DFT results

Within harmonic transition-state theory on r2SCAN+rVV10//rev-vdW-DF2, the CH3OH* → CH3O* + H* step on ruthenium(10-15) carrying 1.2 preadsorbed 1,3-cyclohexadiene (chd) molecules per nm² (1.69 nm² cell, chd: 1,3-cyclohexadiene) (remark: the same calculation in rev-vdW-DF2 missed its lab check on clean surfaces' barriers; any barrier to entering the layer is left out) is found to have a log10 of the reaction probability per collision from the gas (300 °C, if the layer doesn't block it) of 0.0.
Within r2SCAN molecular dynamics, the recoil ejection of F from the surface of H-terminated Si0.5Ge0.5(100)-(2×1) (one H per dimer atom) after addition of 2.4 HF per nm² (kick along the outward normal to the F atom, which has 1 F-Si bond to the surface and is outermost, 1.22 nm² cell at 0 K, one trajectory after a recoil of 5.374 eV, the departing fragment being the kicked atoms with any ligands that hung on them, less any that have broken away) (remark: may be off, as the trajectory didn't conserve energy well) is found to have a magnetic moment within the departing fragment's atomic spheres (at 7.6 fs) of 0.00 μB, a magnetic moment within the departing fragment's atomic spheres (at 16.44 fs) of 0.00 μB, a magnetic moment within the departing fragment's atomic spheres (at 32.94 fs) of 0.00 μB and a magnetic moment within the departing fragment's atomic spheres (at 112.44 fs) of 0.05 μB.
Within rev-vdW-DF2, the reaction iPr-dad* → CH3CH(CH3)NCHCH* + CH3CH(CH3)N* on Ni/Si-terminated NiSi(010) (axes b < a < c) (iPr-dad: 1,4-diisopropyl-1,4-diazabutadiene) (remark: not checked against measurements) is found to have a reaction energy (each species adsorbed separately) of -0.95 eV.
The etch step *HfF4 + HCl(g) → *HfF4-Cl + H (on 1 O), where Cl is shared with Hf (HCl splitting its H-Cl bond) on non-crystalline HfO2 with 6.7 F atoms per square nanometre (at a site where one Hf atom starts bonded to O at 1.96, O at 2.03, O at 2.03, F at 2.16, F at 2.18, F at 2.25, F at 2.43 Å, 1.19 nm² cell) was studied in HSE06-D3(BJ)//r2SCAN+rVV10 (remark: not checked against measurements; one patch of a glass that a learned potential made; one site of one small amorphous model; other bonds change too; the product isn't quite the equation's; the surface is metastable, as it has a lower form), where its reaction energy (from the separated reactants to the product) equals -1.31 eV.
Within PBEsol on HSE06 geometries, the complex formed by a substitutional Si impurity at the Hf site and a substitutional La impurity at the Zr site (Si(Hf)–La(Zr)) in HfO4Zr (Pc) (polar orthorhombic phase, Hf and Zr in alternate (001) planes, charge 0, spin 1/2, about C1 symmetry, nucleus: Zr with 7 O at 2.03 to 2.41 Å, 2.05 Å from the atom with the most spin) (remark: a lower, rearranged state exists; the isotropic part is numerically unsure by about 3 MHz; the isotropic part lacks core polarization) is found to have an isotropic ⁹¹Zr hyperfine coupling a of 6.82 MHz.
Within rev-vdW-DF2, the reaction SiCl2F* → SiClF* + Cl* on Mo/Si-terminated tetragonal MoSi2(110) (remark: not checked against measurements) is found to have a reaction energy (each species adsorbed separately) of -0.10 eV.
Within B2GP-PLYP-D3(BJ)//ωB97X-D3(BJ), the isolated-molecule dissociation AsCl2(hmds) → AsCl2 + hmds (hmds: bis(trimethylsilyl)amido) (remark: not checked against measurements) is found to have a bond dissociation energy at 0 K of 3.34 eV.
a single interstitial Ru atom in a-Ge2As3Se5 (mean over cells' lowest sites) was studied in PBEsol on r2SCAN geometries (remark: not checked against measurements; a learned potential made the glass; the guest binds to a flaw of the glass in some cells), where its transition level above valence band (+1/0) equals 0.07 eV.